r²SCAN run on Zr2Ni3AgAl2 [P3m1] finished: first-neighbor distance r(Ni–Al) = 2.44 Å, first-neighbor distance r(Zr–Ni) = 2.57 Å, first-neighbor distance r(Ag–Al) = 2.62 Å
r²SCAN run on MoSb2O6 [P-1] finished: first-neighbor distance r(Mo–O) = 1.75 Å, first-neighbor distance r(Sb–O) = 1.99 Å
r2SCAN+U+rVV10 run on Rb3Cd2NiCl9 [P-3m1] finished: first-neighbor distance r(Ni–Cl) = 2.41 Å, first-neighbor distance r(Cd–Cl) = 2.58 Å, first-neighbor distance r(Rb–Cl) = 3.57 Å
r²SCAN run on ZnAuF5 [P-1] finished: first-neighbor distance r(Zn–F) = 1.91 Å, first-neighbor distance r(Au–F) = 1.93 Å
r²SCAN run on Mg4Pt5Sn6 [R3m] finished: first-neighbor distance r(Mg–Pt) = 2.69 Å, first-neighbor distance r(Pt–Sn) = 2.69 Å
r²SCAN run on Re3P4 [C2/m] finished: first-neighbor distance r(Re–P) = 2.38 Å
r2SCAN+rVV10 run on Cs2YbInI6 [Fm-3m] finished: first-neighbor distance r(Yb–I) = 3.01 Å, first-neighbor distance r(In–I) = 3.12 Å, first-neighbor distance r(Cs–I) = 4.34 Å
r2SCAN+rVV10 run on Rb2UOS3 [Immm] finished: first-neighbor distance r(U–O) = 2.09 Å, first-neighbor distance r(U–S) = 2.48 Å, first-neighbor distance r(Rb–S) = 3.36 Å
r²SCAN run on ThInH [Cmcm] finished: first-neighbor distance r(Th–H) = 2.44 Å, dNN(In–In) = 2.80 Å
r2SCAN+rVV10 run on ZrSn2F8 [C2/m] finished: first-neighbor distance r(Zr–F) = 2.01 Å, first-neighbor distance r(Sn–F) = 2.15 Å
r²SCAN run on Sc3Co2Ni [P4/mmm] finished: first-neighbor distance r(Sc–Co) = 2.69 Å, first-neighbor distance r(Sc–Ni) = 2.74 Å
r²SCAN run on Sr3PdPt8 [R-3m] finished: dNN(Pt–Pt) = 2.68 Å, first-neighbor distance r(Pd–Pt) = 2.76 Å, first-neighbor distance r(Sr–Pt) = 3.15 Å
r²SCAN run on AgIrO3 [P-1] finished: first-neighbor distance r(Ir–O) = 1.94 Å, first-neighbor distance r(Ag–O) = 2.21 Å
r2SCAN+rVV10 run on BiOAt [P4/nmm] finished: first-neighbor distance r(Bi–O) = 2.35 Å, first-neighbor distance r(Bi–At) = 3.45 Å
r2SCAN+rVV10 run on C17H18O [P-1] finished: first-neighbor distance r(C–H) = 1.08 Å, first-neighbor distance r(C–O) = 1.22 Å, dNN(C–C) = 1.39 Å
r²SCAN run on Sr2AlSi [Amm2] finished: first-neighbor distance r(Al–Si) = 2.58 Å, first-neighbor distance r(Sr–Si) = 3.33 Å, first-neighbor distance r(Sr–Al) = 3.36 Å
r2SCAN+rVV10 run on C32H26O2 [P-1] finished: first-neighbor distance r(C–H) = 1.08 Å, dNN(C–C) = 1.35 Å, first-neighbor distance r(C–O) = 1.35 Å
r2SCAN+rVV10 run on GdSiI [P-3m1] finished: dNN(Si–Si) = 2.38 Å, first-neighbor distance r(Gd–Si) = 2.99 Å, first-neighbor distance r(Gd–I) = 3.15 Å
r2SCAN+U run on CoHPO4·H2O [R-3] finished: first-neighbor distance r(H–O) = 0.98 Å, first-neighbor distance r(P–O) = 1.52 Å, first-neighbor distance r(Co–O) = 2.05 Å
r²SCAN run on Pr3NbO4Cl6 [P6_3/m] finished: first-neighbor distance r(Nb–O) = 1.88 Å, first-neighbor distance r(Pr–O) = 2.38 Å, first-neighbor distance r(Pr–Cl) = 2.92 Å
r²SCAN run on HfOSe [P2_13] finished: first-neighbor distance r(Hf–O) = 2.10 Å, first-neighbor distance r(Hf–Se) = 2.65 Å
r2SCAN+rVV10 run on C8H10Br2MnN4O2 [C2/c] finished: first-neighbor distance r(O–H) = 0.97 Å, first-neighbor distance r(C–H) = 1.08 Å, first-neighbor distance r(C–N) = 1.33 Å, first-neighbor distance r(Mn–N) = 2.27 Å, first-neighbor distance r(H–Br) = 2.37 Å
r²SCAN run on Sr3Ga2Ge4 [C2/m] finished: first-neighbor distance r(Ga–Ge) = 2.52 Å, dNN(Ge–Ge) = 2.62 Å, first-neighbor distance r(Sr–Ge) = 3.09 Å
r²SCAN run on Nb2GaAl [P21/m] finished: first-neighbor distance r(Ga–Al) = 2.45 Å, first-neighbor distance r(Nb–Ga) = 2.65 Å, first-neighbor distance r(Nb–Al) = 2.66 Å